We ran PBEsol on MnVSr2O6 in P4/mmm, #123 and found that its net magnetization is 0.28 μB/atom.
When ZnCoTe2 in Pmmm is calculated with PBE, the net magnetization is 0.00 μB/atom.